Calculated properties

With BLYP+D3, we obtain for CdZnSeTe in Pmm2 (-2.4% biaxial strain in the (100) plane, other dimensions held) (remark: without LO-TO splitting) a highest Γ-point phonon frequency of 215 cm-1.